Calculated properties

WC predicts that Cu2HgGeTe2S2 (Fmm2, No. 42) has a volume of 24 Å³ per atom. DFT-PBEsol gives MoCrAs4 (Cm, No. 8) a volume of 16 Å³ per atom.